Q: What does r2SCAN on r2SCAN+rVV10 geometries give for a surface Mo atom (bonded to O, H and 10 Mo; 1.2 Å below the adsorbate-free surface's top heavy atom) beside the adsorbed product of the step SiH3(NiPr2) → SiH3* + NiPr2* on Mo(110), with half a layer of O in threefold hollows (2×1) (coverage 0.89 per nm²) (remark: the product may have lower forms)?
A: The initial-state Bader charge of Mo (no core hole) is 0.38 e and the Bader charge on core-ionised Mo, counting the hole's positive charge is -0.07 e.